* amorphous indium gallium oxide with an atomic In:Ga ratio of 1:5, O atom (bonded to 1 In and 2 Ga; 2.74 Å from the defect) at an O vacancy holding one H (charge +1; as H on metal; the missing O was bonded to 1 In and 2 Ga; nearest metals Ga at 1.9 Å, Ga at 2.1 Å, In at 2.2 Å, Ga at 3.6 Å and Ga at 3.6 Å): r2SCAN (remark: not checked against measurements; a learned potential made the glass; without the cell's charged background, about 0.2 eV higher per unit of positive charge; with the core hole its sign may differ) initial-state O 1s binding-energy shift (relative to its element's mean in the defect-free film) 0.27 eV, initial-state O 1s binding-energy shift (relative to the same atom without the defect) 0.17 eV
* amorphous indium gallium zinc oxide with an atomic ratio of In:Ga:Zn = 2:1:3, O atom (bonded to 2 In, 1 Ga and 1 Zn; to 1 In, 1 Ga and 1 Zn without the defect; 3.36 Å from the defect) at an O vacancy (charge +2; the missing O was bonded to 2 Ga and 2 Zn; nearest metals Ga at 1.9 Å, Zn at 2.4 Å, Ga at 2.4 Å, Zn at 2.5 Å and Zn at 3.6 Å): r2SCAN (remark: not checked against measurements; a learned potential made the glass; includes a lasting rearrangement of the glass; without the cell's charged background, about 0.2 eV higher per unit of positive charge; with the core hole its sign may differ) initial-state O 1s binding-energy shift (relative to its element's mean in the defect-free film) 0.05 eV, initial-state O 1s binding-energy shift (relative to the same atom without the defect) -0.01 eV